Calculated properties

## Mg/ZnS(001) interface
r²SCAN with HSE06 band edges results
remark: this method failed a lab check: a barrier's change between two contacts on one III–V crystal; this method failed a lab check: a barrier's change between two nitrides or other such compounds on Si or Ge
φBn: 1.16 eV
φBp: 2.20 eV
experiment: Mg on ZnS: Schottky barrier for electrons 0.82 eV (300 K, n-type; average where reported values spread)

## Fm-3m Pt(111) on R-3m KPrTe2(10-14)
r²SCAN+rVV10 with HSE06 band edges results
remark: this method failed a lab check: a barrier's change between two metals on one substrate; 4f levels left out
φBn: 0.722 eV
φBp: 0.879 eV

## a-Si2Y2O7–4H-SiC interface
r²SCAN with hybrid band edges results
remark: a learned potential made the glass; this method failed a lab check: barrier for electrons
conduction band offset ΔEc (positive if lower in 4H-SiC): 1.43 eV

## Ce(001) deposited on Sr-terminated SrZrO3(101) (orthorhombic perovskite type)
r²SCAN+rVV10 with HSE06 band edges results
φBn: 0.693 eV

## MoP(10-10)/KCl(100) stack
r²SCAN+rVV10 with HSE06 band edges results
remark: this method failed a lab check: a barrier's change between two metals on one substrate
φBn: 4.53 eV
φBp: 2.07 eV

## 1L MoS2 on a MoSi2(110) electrode
r²SCAN+rVV10 with HSE06 band edges results
remark: this method failed a lab check: a barrier's change between two contacts, against spectra
φBn: 0.436 eV
φBp: 1.64 eV

## W(110) deposited on HfO2(101) (tetragonal zirconia structure)
r²SCAN+rVV10 with HSE06 band edges results
φBn: 2.11 eV

## Pbcn FeAl3Si2(001) on I4/mcm TlInSe2(211)
r²SCAN+rVV10 with HSE06 band edges results
remark: this method failed a lab check: a barrier's change between two metals on one substrate
φBn: -0.106 eV
φBp: 1.05 eV